Computed values

Within DFT-r2SCAN, Ba3YTi2O9 [P-3m1] is found to have a net magnetic moment μ of 0.07 μB per atom.
Ba2InBi2 [P4/mbm] was studied in r²SCAN+rVV10 (remark: metallic, and in good metals electrons carry most of the heat), where its K/μ equals 2.14, its speed of sound (longitudinal) equals 2.72 km s⁻¹, its transverse sound velocity equals 1.46 km s⁻¹, its average acoustic velocity equals 1.63 km s⁻¹, its Debye temp. equals 144 K and its κ_min equals 0.28 W m⁻¹ K⁻¹.
La2ScPd3Sn4 [P-4m2] was studied in DFT-r2SCAN, where its plasma frequency equals 3.28 eV, its Fermi-surface rms average of vF equals 4.87 ×10⁵ m/s, its resistivity–mean free path product (ρλ) equals 23.8 ×10⁻¹⁶ Ω m², its ωp,min equals 1.48 eV, its highest plasma frequency ωp in any direction equals 3.87 eV and its resistivity scaling figure of merit ρλ for the best axis equals 17.4 ×10⁻¹⁶ Ω m².
Cu6ScO8Cl [Fm-3m] was studied in DFT-r2SCAN, where its principal EFG component Vzz at the Cu site equals -6.21 ×10²¹ V/m², its Cu quadrupolar asymmetry parameter ηQ equals 0.05, its abs(CQ) for Cu equals 33.0 MHz, its highest Cu NQR frequency equals 16.5 MHz, its principal EFG component Vzz at the Sc site equals 0.63 ×10²¹ V/m² and its Sc quadrupolar asymmetry parameter ηQ equals 0.05.